Ti4Mo3 in C2/m; r²SCAN; 46 component of the elastic stiffness tensor in Voigt notation: -19.5 GPa
TiZn2 in Fd-3m; r²SCAN; 11 component of the elastic stiffness tensor in Voigt notation: 219 GPa; 12 component of the elastic stiffness tensor in Voigt notation: 68.6 GPa; 44 component of the elastic stiffness tensor in Voigt notation: 81.5 GPa
Ti2Pt2GaBi in I-42d; r²SCAN; 11 component of the elastic stiffness tensor in Voigt notation: 194 GPa; 12 component of the elastic stiffness tensor in Voigt notation: 115 GPa; 13 component of the elastic stiffness tensor in Voigt notation: 111 GPa; 33 component of the elastic stiffness tensor in Voigt notation: 192 GPa; 44 component of the elastic stiffness tensor in Voigt notation: 63.0 GPa; 66 component of the elastic stiffness tensor in Voigt notation: 62.4 GPa
AuScAs2O7 in C2, #5; r²SCAN; 46 component of the elastic stiffness tensor in Voigt notation: 10.3 GPa
Ni3O4 in Fd-3m; r²SCAN+U; 11 component of the elastic stiffness tensor in Voigt notation: 256 GPa; 12 component of the elastic stiffness tensor in Voigt notation: 167 GPa; 44 component of the elastic stiffness tensor in Voigt notation: 85.1 GPa
Hf2PtAu in P21/m; r²SCAN; 46 component of the elastic stiffness tensor in Voigt notation: -2.3 GPa
InAsO4 in I4_1/a, #88; r²SCAN; 11 component of the elastic stiffness tensor in Voigt notation: 314 GPa; 12 component of the elastic stiffness tensor in Voigt notation: 150 GPa; 13 component of the elastic stiffness tensor in Voigt notation: 115 GPa; 33 component of the elastic stiffness tensor in Voigt notation: 169 GPa; 44 component of the elastic stiffness tensor in Voigt notation: 42.7 GPa; 66 component of the elastic stiffness tensor in Voigt notation: 79.1 GPa
SrCa2ZnO4 in Cmcm; r²SCAN; 11 component of the elastic stiffness tensor in Voigt notation: 221 GPa; 12 component of the elastic stiffness tensor in Voigt notation: 66.3 GPa; 13 component of the elastic stiffness tensor in Voigt notation: 56.2 GPa; 22 component of the elastic stiffness tensor in Voigt notation: 214 GPa; 23 component of the elastic stiffness tensor in Voigt notation: 54.4 GPa; 33 component of the elastic stiffness tensor in Voigt notation: 181 GPa
TaV6W5 in Immm, #71; r²SCAN; 11 component of the elastic stiffness tensor in Voigt notation: 309 GPa; 12 component of the elastic stiffness tensor in Voigt notation: 192 GPa; 13 component of the elastic stiffness tensor in Voigt notation: 241 GPa; 22 component of the elastic stiffness tensor in Voigt notation: 361 GPa; 23 component of the elastic stiffness tensor in Voigt notation: 187 GPa; 33 component of the elastic stiffness tensor in Voigt notation: 308 GPa
Mn2Co2Pd2GaAl in P-4m2, #115; r²SCAN; 11 component of the elastic stiffness tensor in Voigt notation: 286 GPa; 12 component of the elastic stiffness tensor in Voigt notation: 61.3 GPa; 13 component of the elastic stiffness tensor in Voigt notation: 130 GPa; 33 component of the elastic stiffness tensor in Voigt notation: 218 GPa; 44 component of the elastic stiffness tensor in Voigt notation: 112 GPa; 66 component of the elastic stiffness tensor in Voigt notation: 43.3 GPa
bilayer manganite Sr2LaMn2O7; r²SCAN+U; 11 component of the elastic stiffness tensor in Voigt notation: 271 GPa; 12 component of the elastic stiffness tensor in Voigt notation: 92.1 GPa; 13 component of the elastic stiffness tensor in Voigt notation: 94.0 GPa; 33 component of the elastic stiffness tensor in Voigt notation: 277 GPa; 44 component of the elastic stiffness tensor in Voigt notation: 82.4 GPa; 66 component of the elastic stiffness tensor in Voigt notation: 93.3 GPa
Sc6Rh5 in Immm, #71; r²SCAN; 44 component of the elastic stiffness tensor in Voigt notation: 34.7 GPa; 55 component of the elastic stiffness tensor in Voigt notation: 65.0 GPa; 66 component of the elastic stiffness tensor in Voigt notation: 37.2 GPa
Hf4N5 in I4/m, #87; r²SCAN; 16 component of the elastic stiffness tensor in Voigt notation: -19.4 GPa
LaPS in Pnma, #62; r²SCAN; 44 component of the elastic stiffness tensor in Voigt notation: 36.8 GPa; 55 component of the elastic stiffness tensor in Voigt notation: 34.7 GPa; 66 component of the elastic stiffness tensor in Voigt notation: 40.1 GPa
Ba3Ge2N2 in P2_1/m, #11; r²SCAN+rVV10; 46 component of the elastic stiffness tensor in Voigt notation: -4.1 GPa
Sc6As2Te3S in C2/m, #12; r²SCAN; 44 component of the elastic stiffness tensor in Voigt notation: 74.0 GPa; 55 component of the elastic stiffness tensor in Voigt notation: 47.6 GPa; 66 component of the elastic stiffness tensor in Voigt notation: 40.5 GPa; 15 component of the elastic stiffness tensor in Voigt notation: 14.1 GPa; 25 component of the elastic stiffness tensor in Voigt notation: -8.6 GPa; 35 component of the elastic stiffness tensor in Voigt notation: -6.9 GPa
BaTaV2O8 in P1; r²SCAN+U; 24 component of the elastic stiffness tensor in Voigt notation: 13.6 GPa; 25 component of the elastic stiffness tensor in Voigt notation: 3.6 GPa; 26 component of the elastic stiffness tensor in Voigt notation: -6.0 GPa; 34 component of the elastic stiffness tensor in Voigt notation: 2.5 GPa; 35 component of the elastic stiffness tensor in Voigt notation: 1.3 GPa; 36 component of the elastic stiffness tensor in Voigt notation: -1.6 GPa
PdPt5Se12 in C2/m, #12; r²SCAN+rVV10; 46 component of the elastic stiffness tensor in Voigt notation: -5.8 GPa
Y4IrAl3 in Pmm2, #25; r²SCAN; 11 component of the elastic stiffness tensor in Voigt notation: 72.1 GPa; 12 component of the elastic stiffness tensor in Voigt notation: 57.0 GPa; 13 component of the elastic stiffness tensor in Voigt notation: 58.0 GPa; 22 component of the elastic stiffness tensor in Voigt notation: 125 GPa; 23 component of the elastic stiffness tensor in Voigt notation: 49.9 GPa; 33 component of the elastic stiffness tensor in Voigt notation: 128 GPa
Na9U3Si4O20F2 in P2/m, #10; r²SCAN+U; 11 component of the elastic stiffness tensor in Voigt notation: 144 GPa; 12 component of the elastic stiffness tensor in Voigt notation: 70.1 GPa; 13 component of the elastic stiffness tensor in Voigt notation: 26.3 GPa; 22 component of the elastic stiffness tensor in Voigt notation: 151 GPa; 23 component of the elastic stiffness tensor in Voigt notation: 29.3 GPa; 33 component of the elastic stiffness tensor in Voigt notation: 111 GPa
Sc2AgGa3 in P3m1, #156; r²SCAN; 11 component of the elastic stiffness tensor in Voigt notation: 172 GPa; 12 component of the elastic stiffness tensor in Voigt notation: 77.7 GPa; 13 component of the elastic stiffness tensor in Voigt notation: 44.1 GPa; 33 component of the elastic stiffness tensor in Voigt notation: 137 GPa; 44 component of the elastic stiffness tensor in Voigt notation: 65.9 GPa; 14 component of the elastic stiffness tensor in Voigt notation: -4.7 GPa
Y2Ag3ScTe6 in C2/m, #12; r²SCAN+rVV10; 44 component of the elastic stiffness tensor in Voigt notation: 13.5 GPa; 55 component of the elastic stiffness tensor in Voigt notation: 22.2 GPa; 66 component of the elastic stiffness tensor in Voigt notation: 15.0 GPa; 15 component of the elastic stiffness tensor in Voigt notation: 3.2 GPa; 25 component of the elastic stiffness tensor in Voigt notation: -1.1 GPa; 35 component of the elastic stiffness tensor in Voigt notation: 2.3 GPa
Ca2Zn3InGa4 in P-4m2, #115; r²SCAN; 11 component of the elastic stiffness tensor in Voigt notation: 112 GPa; 12 component of the elastic stiffness tensor in Voigt notation: 25.9 GPa; 13 component of the elastic stiffness tensor in Voigt notation: 43.7 GPa; 33 component of the elastic stiffness tensor in Voigt notation: 123 GPa; 44 component of the elastic stiffness tensor in Voigt notation: 39.3 GPa; 66 component of the elastic stiffness tensor in Voigt notation: 34.4 GPa
V5Ru6Rh in Immm, #71; r²SCAN; 44 component of the elastic stiffness tensor in Voigt notation: 108 GPa; 55 component of the elastic stiffness tensor in Voigt notation: 139 GPa; 66 component of the elastic stiffness tensor in Voigt notation: 116 GPa